First-principles data

We ran RPBE on rescaled r2SCAN geometries on F migration by the interstitial mechanism in Ni2Si [Pnma] (remark: not checked against measurements) and found that its classical energy barrier to three-dimensional migration (no ZPE) is 0.63 eV and its activation energy for three-dimensional migration including r2SCAN zero-point energy is 0.60 eV.
We ran r2SCAN meta-GGA on O migration by the interstitial mechanism in AuAl2 [Fm-3m] (remark: not checked against measurements) and found that its classical energy barrier to three-dimensional migration (no ZPE) is 0.29 eV and its zero-point-corrected energy barrier to three-dimensional migration is 0.27 eV.